Calculated properties

Compound; Space group; Theory; Result
PbMgMnBr6; P-31c; r2SCAN+U+rVV10; V/N 29.5 Å³/atom
BaSr2Zn4; Immm; DFT-r2SCAN; "real part of the relative permittivity at 633 nm -11; ε_2 at 633 nm 8.3"